Simulation summary

rock-salt scandium arsenide, neutral copper at an interstitial site, 32-atom cell, Sc-rich by DFT-PBEsol -> energy of formation 0.78 eV
cubic ClCsO4, neutral oxygen vacancy, 24-atom cell, from the pure elements by PBE+D3(BJ) (remark: doubtful: it includes the strain energy of another functional's geometry) -> energy of formation 0.34 eV
In5GaAs5Sb (P3m1), neutral In vacancy (site 1 of 5), 48-atom cell, from the pure elements by SevenNet-l3i5 (machine-learned potential) -> energy of formation 1.54 eV
PbZrTe3 (R3m), neutral Zr vacancy, 35-atom cell, from the pure elements by DFT (LDA) (remark: doubtful: it includes the strain energy of another functional's geometry) -> energy of formation 3.75 eV